First-principles data

We ran MACE-MPA-0 (machine-learned potential) on the (1 1 0) ordered Ge<sub>0.5</sub>Si<sub>0.5</sub>O<sub>2</sub> surface in I4<sub>1</sub>md (8.6 Å film) and found that its surface energy is 0.9 J/m2.
We ran GGA-PBE on the (1 0 0) Zn<sub>3</sub>Ge surface in I4/mmm (6.0 Å film) and found that its surface energy is 0.6 J/m2.
Experiment gives Al (fcc, Fm-3m) a mean surface energy of 1.14 J/m². We ran GGA-PBEsol on the (0001) dhcp Al surface (7.1 Å film) and found that its surface energy is 0.9 J/m2.
When the (100) surface of Nb2S5 in C2 (15.6 Å film) is calculated with GGA-PBE, the surface energy is 0.1 J/m2.
When the (0 0 1) beta-MoB surface in Cmcm (6.1 Å film) is calculated with PW91 (remark: doubtful: it includes the strain energy of another functional's geometry), the surface energy is 3.5 J/m2.
We ran MEAM (force field) on the (100) surface of D022 VNi3 in I4/mmm (8.7 Å film) and found that its surface energy is 2.1 J/m2.
As measured, TiO2 (rutile, P42/mnm) has a mean surface energy of 2.2 J/m² (anhydrous surface). We ran PW91 on the (1 1 0) rutile TiO<sub>2</sub> surface (13.0 Å film) (remark: doubtful: it includes the strain energy of another functional's geometry) and found that its surface energy is 0.4 J/m2.
We ran DFT-LDA on the (11-20) ordered Ga<sub>0.125</sub>Al<sub>0.875</sub> surface in R-3m (4.1 Å film) and found that its surface energy is 1.1 J/m2.
We ran GGA-PBE on the (10-11) IrPd surface in R-3m (9.4 Å film) (remark: doubtful: it includes the strain energy of another functional's geometry) and found that its surface energy is 1.9 J/m2.
When the (1 1 1) Rh surface (15.3 Å film) is calculated with SevenNet-l3i5 (machine-learned potential), the surface energy is 1.6 J/m2.
We ran SevenNet-l3i5 (machine-learned potential) on the (0 1 0) InScYN<sub>3</sub> surface in Imm2 (4.7 Å film) and found that its surface energy is 0.8 J/m2.
We ran PET-OMat-S (machine-learned potential) on the (010) surface of ZrRuP in Pnma (7.7 Å film) and found that its surface energy is 2.2 J/m2.